r2SCAN+rVV10 on rescaled r2SCAN geometries run on Pt (Fm-3m), interstitial Ar, Ar takes a site of Pt and pushes that atom out, under 1 bar of Ar, if no compound forms (remark: not checked against measurements; run without spin, though r2SCAN would give the crystal moments; the small cell strains the interstitial, raising its energy) finished: base-10 logarithm of the solid solubility of argon at 100 °C in atoms per matrix atom = -150.9, base-10 logarithm of the solid solubility of argon at 400 °C in atoms per matrix atom = -86.3, base-10 logarithm of the solid solubility of argon at 800 °C in atoms per matrix atom = -56.3